Simulation summary

* tungsten aluminum oxide WAlO4 [Imm2]: DFT (r2SCAN) ΔHf -2.63 eV/atom
* Hf6NiPt intermetallic [Pm-3]: DFT (r2SCAN) ΔHf -0.28 eV/atom
* K2SeCl4I2 [I4/mmm]: DFT-PBEsol ΔHf -1.05 eV/atom
* rubidium lead hafnium selenide Rb2PbHfSe4 [P1]: AM05 (remark: doubtful: it includes the strain energy of another functional's geometry) ΔHf -1.21 eV/atom
* lutetium zinc germanide LuZnGe [P63/mmc]: DFT-PBEsol ΔHf -0.58 eV/atom
* Sn3Ba8GeP8 [P1]: vdW-DF (remark: doubtful: it includes the strain energy of another functional's geometry) ΔHf -0.96 eV/atom
* tantalum gallium oxide TaGa2O4 [Imma]: DFT (r2SCAN) ΔHf -1.83 eV/atom
* TaAgLi2SeS3 [P1]: DFT (r2SCAN) (remark: doubtful: it includes the strain energy of another functional's geometry) ΔHf -0.85 eV/atom
* Nb5W2 intermetallic [R-3m]: PET-OMat-S (machine-learned potential) ΔHf -0.01 eV/atom
* Au5Ba2Sb2As [P-4m2]: DFT-PBEsol ΔHf -0.48 eV/atom
* barium palladium oxide Ba3PdO4 [R-3c]: DFT-PBEsol ΔHf -2.02 eV/atom
* WTeO6 [P2/m]: SCAN (remark: doubtful: it includes the strain energy of another functional's geometry) ΔHf -1.58 eV/atom
* MnCu2Ga intermetallic [Fm-3m], input structure in space group I4/mmm: rSCAN (remark: doubtful: it includes the strain energy of another functional's geometry) ΔHf -0.15 eV/atom
* InLaTeSe [Pm]: DFT-PBEsol ΔHf -1.23 eV/atom
* Rh6Zn3Al2Ga intermetallic [Cmmm]: GAM (remark: doubtful: it includes the strain energy of another functional's geometry) ΔHf -0.80 eV/atom
* zirconium tantalum nitride Zr4TaN4 [I4/m]: DFT (r2SCAN) ΔHf -1.71 eV/atom
* lanthanum platinum palladium phosphide La2Pt2Pd2P3 [I-4m2]: AM05 (remark: doubtful: it includes the strain energy of another functional's geometry) ΔHf -1.18 eV/atom
* C8H6I2N2 [Pca21]: rev-vdW-DF2 (remark: doubtful: it includes the strain energy of another functional's geometry) ΔHf -0.01 eV/atom
* strontium magnesium silicide SrMgSi [Pnma]: DFT-PBEsol ΔHf -0.43 eV/atom
* In6O3N2 [C2/m]: hybrid DFT (HSE06) ΔHf -0.27 eV/atom
* In4SiO8 [C2/m]: DFT (r2SCAN) ΔHf -1.92 eV/atom
* magnesium cadmium mercury selenide MgCdHg2Se4 [P3m1], P3m1 site ordering, fraction of unlike pairs = 10%: SCAN+rVV10 (remark: doubtful: it includes the strain energy of another functional's geometry) ΔHf -0.60 eV/atom
* Sn4H8N2S2 [C2/c]: DFT (LDA) (remark: doubtful: it includes the strain energy of another functional's geometry) ΔHf 0.12 eV/atom
* Cd3Sn3Se5Te [P3m1]: DFT (LDA) (remark: doubtful: it includes the strain energy of another functional's geometry) ΔHf -0.42 eV/atom
* Zn8S5Se2Te [P3m1]: DFT-PBEsol ΔHf -0.70 eV/atom
* molybdenum oxide Mo17O47 [P2/m]: DFT-PBEsol (remark: doubtful) ΔHf -2.02 eV/atom
* Hf5C4N [Immm]: MACE-MPA-0 (machine-learned potential) ΔHf -1.23 eV/atom
* Zr5NiZn4 [P4/mmm]: DFT (LDA) (remark: doubtful: it includes the strain energy of another functional's geometry) ΔHf -0.29 eV/atom
* Co2PtNi2Al5 intermetallic [Amm2]: MS1 (remark: doubtful: it includes the strain energy of another functional's geometry) ΔHf -0.76 eV/atom
* Nb2NiAl3 [P63/mmc]: DFT-PBEsol ΔHf -0.52 eV/atom
* Ti4CrFe3 [P4/mmm]: PET-OMat-S (machine-learned potential) ΔHf -0.30 eV/atom
* lutetium nickel silicide LuNiSi2 [Cmcm]: DFT (LDA) (remark: doubtful: it includes the strain energy of another functional's geometry) ΔHf -0.72 eV/atom